At the r²SCAN level, La4BiO4(SO4)(OH)S2 [Pc] shows an energy of formation of -2.6 eV per atom. At the r²SCAN+rVV10 level, the rubidium sodium thallium chloride Rb₂NaTlCl₄ [No. 166] shows an energy of formation of -1.9 eV per atom.